Calculated properties

SevenNet-0 (machine-learned potential) predicts that Ga₄Mn₅Zn (space group P4/mmm, no. 123) has a bulk modulus of 101 GPa. SevenNet-l3i5 (machine-learned potential) predicts that AsPdRh (space group P4/nmm, no. 129) has a formation energy of -0.44 eV/atom. r2SCAN predicts that Cu2InGaO4 (space group R-3m) has an elastic constant C33 of 427.6 GPa, an elastic constant C44 of 24.41 GPa, a Poisson's ratio (Hill average) of 0.361, a longitudinal speed of sound in a polycrystal of 5.813 km/s, a transverse speed of sound in a polycrystal of 2.713 km/s and an elastic Debye temperature of 394.3 K. LDA gives ordered In₀.₅Al₃.₅NAs₃ (space group Pmm2, no. 25) a calculated band gap of 0.00 eV.